compound  case  theory  remark  result
α-cristobalite SiO2(101) with single silanols (one OH per surface Si) at 4.9 per nm²  reaction O-Zr(C5H5)(NMe2)2* + NH3 → O-Zr(C5H5)(NH2)(NMe2)* + HNMe2 (co-reactant's ligand exchange; following O-H* + ZrCp(NMe2)3 → O-Zr(C5H5)(NMe2)2* + HNMe2; the grafted Zr is bonded to one O of the surface), surface supercell of 1.63 nm²  r2SCAN+rVV10  other bonds change too  zero-point correction to the activation barrier (from an intermediate) -0.03 eV; zero-point energy correction to the transition-state energy relative to the separated reactants 0.10 eV; zero-point energy correction to the reaction energy from the separated reactants to the separated products 0.03 eV
Si(100)-(2×1), with one Cl on each dimer atom  etch step (*Si)2(*SiCl)Si• + BCl3(g) → (*Si)2(*SiCl)SiCl + BCl2(g) (the dangling bond taking Cl from BCl3), 1.18 nm² cell  r2SCAN+rVV10  -  zero-point energy correction to the activation barrier, relative to the adsorbed state -0.03 eV; zero-point energy correction to the transition-state energy, relative to the separated reactants -0.03 eV; change in zero-point energy on adsorption, before reaction 0.01 eV; zero-point energy correction to the reaction energy, from separated reactants to separated products -0.04 eV
Si0.5Ge0.5(100)-(2×1), with one F on each dimer atom  etch step (*Ge)2(*SiF)GeF + F(g) → (*Ge)2GeF2 + *SiF• (F• breaking the Ge-Si dimer bond, from the Ge side), 1.22 nm² cell  r2SCAN+rVV10  its electronic state is in doubt; one random arrangement of the alloy  zero-point vibrational energy correction to the reaction barrier from the path's starting geometry -0.02 eV; zero-point energy correction to the transition-state energy, relative to the separated reactants 0.03 eV